| Crystal | Space group | Case | Method | Energy of cleavage [J/m²] |
|---|---|---|---|---|
| Sn2GeS2Se4 | Cm, no. 8 | two-dimensional crystal, thickness 1 layer | PET-MAD-S 1.6+D3(BJ) (machine-learned potential) | 0.32 |
| PbSiN2 | P3m1, no. 156 | two-dimensional crystal, thickness 1 layer | PET-OMat-S+D3(BJ) (machine-learned potential) | 0.44 |
| α-arsenic(III) selenide | - | two-dimensional crystal, 2-layer | PBE+D3(BJ) | 0.46 |
| Janus SnSSe | P3m1, no. 156 | two-dimensional crystal, 3-layer | r2SCAN+rVV10 | 0.29 |
| WPBr | R3m, no. 160 | two-dimensional crystal, 3-layer | PBE+D3(BJ) | 1.21 |
| GeSb2S2Te2 | R3m, no. 160 | two-dimensional crystal, thickness 1 layer | DFT (LDA) | 0.24 |
| Zn2PI | R3m | sheet, 4 layers | PBE+D3(BJ) | 0.34 |
| 3R-molybdenum(IV) sulfide | - | two-dimensional crystal, 2-layer | CHGNet 0.3.0+D3(BJ) (machine-learned potential) | 0.47 |